When SnPtLu (No. 189) is calculated with r²SCAN, the density is 13.01 g/cm³, the energy above competing phases is -137 meV/atom, the cohesive energy is 5.55 eV/atom and the states at Fermi level is 0.29 per eV per atom.